r2SCAN+rVV10 gives benzoic acid adsorbed on bare Mo(110) (1.12 nm² cell) a nearest-neighbour distance from the molecule's C to surface Mo of 2.19 angstrom, a nearest-neighbour distance from the molecule's O to surface Mo of 2.07 angstrom, a maximum relative elongation of the molecule's O–C bonds on adsorption of 9 % and a sum of the Bader net atomic charges over the adsorbed molecule of -1.68 e.